DFT results

Formula  System  Functional  Remark  Result
bare a-InGaZnO₄ surface  surface Zn atom (bonded to 3 O, and to O of the adsorbate; 1.6 Å below the adsorbate-free surface's top heavy atom) beside adsorbed atomic O, surface coverage 0.86 nm⁻²  r2SCAN ΔSCF on r2SCAN+rVV10 geometries  its lab check passed, but had no case like this; one small patch, and a learned potential made the glass; a bond of the surface opens  core-level Zn 2p3/2 binding-energy shift (relative to the substrate's own line) 0.76 eV; initial-state part of the Zn 2p3/2 shift (relative to the substrate's own line) 0.57 eV; final-state (screening) part of the Zn 2p3/2 shift (relative to the substrate's own line) 0.19 eV
am-SiO₂ with a surface OH concentration of 4.1 per nm²  C atom (in C2H8N, which has no bond to the surface; bonded to 3 H and N; one of 2 alike) of reacted HNMe2 (turned into C2H8N (with H from the slab, with no bond to the surface)), surface coverage 0.69 nm⁻²  HSE06 ΔSCF on r2SCAN+rVV10 geometries  its lab check passed, but had no case like this; one small patch, and a learned potential made the glass; the surface is metastable, as it has a lower form; other products may be lower  core-level C 1s binding energy (from the vacuum level of the adsorbate-free surface, calibrated to one measured line) 292.25 eV